Computed values

At the r²SCAN level, glassy Hf–Al–Si–O–N (30.6 at.% Hf, 4.9 at.% Al, 2.3 at.% Si, 40.4 at.% O and 21.8 at.% N) (remark: a learned potential made the glass) shows a static relative permittivity εr of 21.6.
At the r2SCAN+rVV10 level, glassy SnSe (atomic ratio Sn:Se = 8:92) (remark: a learned potential made the glass) shows a mass density of 4.375 g/cm^3, an E of 13.5 GPa, a ⟨CN⟩ of 2.17, a mean bond distance of 2.425 Å and a ΔEf of 0.00371 eV/atom.
According to r2SCAN with HSE06's shift, glassy Si–Ca–O–N (29.2 at.% Si, 7.3 at.% Ca, 59 at.% O and 4.4 at.% N) (remark: a learned potential made the glass) has a theoretical E_Tauc of 6.17 eV and a refractive index at 633 nm of 1.578.
According to r2SCAN with HSE06's shift, glassy Lu–Zr–Hf–O (18.2 at.% Lu, 11.3 at.% Zr, 6.9 at.% Hf and 63.6 at.% O) (remark: a learned potential made the glass) has a theoretical E_Tauc of 5.31 eV and a refractive index at 633 nm of 2.063.